Simulation summary

We ran GAM on Fe₆Cr₂MoMn₃ in Immm (remark: doubtful: it includes the strain energy of another functional's geometry) and found that its E_f is 0.32 eV/atom. We ran SCAN on Al₂SSe₂ in Imm2 (remark: doubtful: it includes the strain energy of another functional's geometry) and found that its E_f is -1.07 eV/atom. When NbV₂Cr₂₁ in C2/m is calculated with MACE-MPA-0 (machine-learned potential), the E_f is 0.02 eV/atom. We ran DFT-LDA on a sheet of YHSe₂ in P2₁/m (1 ML) (remark: doubtful: it includes the strain energy of another functional's geometry) and found that its E_f is -1.15 eV/atom. We ran r2SCAN+rVV10 on Cs₂Cu₂Cd₂Se₃S in Cm and found that its E_f is -0.85 eV/atom. When Sc6AlN7 in Immm is calculated with HSE06 hybrid DFT (remark: doubtful: it includes the strain energy of another functional's geometry), the E_f is -1.96 eV/atom. When CoNi₅Al₉ in R3 is calculated with BEEF-vdW, the E_f is -0.57 eV/atom. We ran r2SCAN+D3(BJ) on BaGa₂Ge₂ in P3̄m1 (remark: doubtful: it includes the strain energy of another functional's geometry) and found that its E_f is -0.39 eV/atom. When In₃Ga₅As₇Sb in Pm is calculated with SCAN+rVV10 (remark: doubtful: it includes the strain energy of another functional's geometry), the E_f is -0.26 eV/atom. When LaZnSi in I4₁md is calculated with HSE06 hybrid DFT (remark: doubtful: it includes the strain energy of another functional's geometry), the E_f is -0.70 eV/atom. We ran HSE06 hybrid DFT on Ni₃PtTiSi₃ in Cmm2 (remark: doubtful: it includes the strain energy of another functional's geometry) and found that its E_f is -0.45 eV/atom. When Pd5Ag3 in Amm2 is calculated with HSE06 hybrid DFT (remark: doubtful: it includes the strain energy of another functional's geometry), the E_f is -0.09 eV/atom. We ran r2SCAN+D3(BJ) on Ni2Nb4S8Te3Se in P1 and found that its E_f is -0.87 eV/atom. When La₁₀Ag₈ZnCu in I4/mmm is calculated with DFT (PBEsol), the E_f is -0.21 eV/atom. We ran MACE-MPA-0 (machine-learned potential) on Ti₈Ta₄Co₃Ni in I4/mmm and found that its E_f is -0.18 eV/atom. We ran HSE06 hybrid DFT on Cu₆Hf₂ZrAs₆ in P3̄1m (remark: doubtful: it includes the strain energy of another functional's geometry) and found that its E_f is -0.58 eV/atom. We ran r2SCAN meta-GGA on Hf₄TiC₂N₃ in Immm and found that its E_f is -1.61 eV/atom. We ran optB88-vdW on SrRuGa in P4/nmm (remark: doubtful: it includes the strain energy of another functional's geometry) and found that its E_f is -0.29 eV/atom. We ran r2SCAN meta-GGA on Cu₄Zn₂Ge₂S₄Te₃Se in P1 and found that its E_f is -0.39 eV/atom. We ran DFT (PBEsol) on La₃Au₃Al₄Ga₂ in Cm and found that its E_f is -0.62 eV/atom. When Y₂ScCu₃ in P4/mmm is calculated with HSE06 hybrid DFT (remark: doubtful: it includes the strain energy of another functional's geometry), the E_f is -0.25 eV/atom. When K₂PbSSe in P2₁/m is calculated with optB88-vdW (remark: doubtful: it includes the strain energy of another functional's geometry), the E_f is -1.08 eV/atom. When Mg₄PtSn in R3̄m is calculated with PET-MAD-S 1.6 (machine-learned potential), the E_f is -0.42 eV/atom. We ran MACE-MPA-0 (machine-learned potential) on Co₃CuAl₄ in P4/mmm and found that its E_f is -0.51 eV/atom.